First-principles data

## WTiSiC3 [P3m1, trigonal], (11-20) surface, 9.5 Å film
HSE06 hybrid DFT results
remark: doubtful: it includes the strain energy of another functional's geometry
surface energy: 1.95 J/m2

## enargite-type copper thiophosphate, Mn_Cu (site 1 of 2), 1 in 12
DFT (PBEsol) results
net spin moment of the cell: 4 μB
largest spin moment on one atom: 3.345 μB

## TiPo [P63/mmc, hexagonal], (11-20) surface, 9.3 Å film
DFT-LDA results
surface energy: 0.89 J/m2

## Pt4S2Se3Te3 [P1, triclinic], neutral Te_Pt (next to 2 S and 4 Te), 24-atom cell
DFT-LDA results
density of states within about 0.4 eV of the Fermi level: 0.321 states/eV per atom

## Zr2Ti2GeSi [P4mm], neutral Ti-on-Zr antisite (next to 1 Ge and 4 Si), 24-atom cell
r2SCAN meta-GGA results
density of states within about 0.4 eV of the Fermi level: 0.796 states/eV per atom

## Y2Ti2O5S2 (YTOS) [I4/mmm, tetragonal], (101) surface, 3.7 Å film
r2SCAN meta-GGA results
electron affinity: 4.27 eV

## intermetallic ZrRuFeSn [F-43m, cubic], (110) surface, 11.1 Å film
DFT (PBEsol) results
calculated band gap: 0.00 eV

## Ni3GaTe2 [P63/mmc], sheet, 1 layer
r2SCAN+D3(BJ) results
mean distance to the nearest neighbour: 2.443 Å
height between the outermost atoms: 4.984 Å
lattice constant a: 3.939 Å